{"formula": "Lu3N2", "sg": "R-3m", "xc": "r²SCAN, for the best-conducting or the mean polarisation", "first plasmon energy Ep (best-conducting or mean polarisation) [eV]": 14.87}